Simulation summary

formula, space group, theory, volume per atom [Å^3/atom]
K-Mg-Bi compound KMgBi, P4/nmm, WC, 33.1